[LAK on r²SCAN geometries] underdense amorphous InGaZnO₄ of density 5.53 g/cm³, Zn atom (bonded to 4 O; 3.54 Å from the defect) at an O vacancy (charge 0; the missing O was bonded to 1 In, 1 Ga and 1 Zn; nearest metals Zn at 2.2 Å, In at 2.2 Å, Ga at 2.6 Å, Zn at 3.2 Å and Zn at 3.3 Å) (remark: such values missed their lab check; a learned potential made the glass; it may ionize in a larger cell): ⁶⁷Zn quadrupole coupling C_Q (eQV_zz/h) = 29.9 MHz